Simulation summary

Task: estimate the r2SCAN+rVV10 result for MgCuO2 in P3m1.
Answer: DOS near E$_{F}$ (about ±0.2 eV) 0.428 states/eV per atom, spin polarization near the Fermi level -73.47 % and largest on-site spin moment 0.601 μB

Task: estimate the DFT-PBEsol result for Ru$_{5}$Pt in Pmmn, no. 59 ((001) in-plane biaxial strain of +0.75%).
Answer: volume 13.7 Å³ per atom

Task: estimate the DFT-PBE result for LaYO$_{3}$ (lanthanum yttrium oxide) in P3m1, no. 156 (constrained to the LaScO$_{3}$ lattice).
Answer: calculated minimum direct band gap 4.481 eV

Q: What does DFT (LDA) give for ScSbTe$_{3}$ in Immm, no. 71 (under 4 GPa pressure)?
A: The volume is 27.0 Å³ per atom.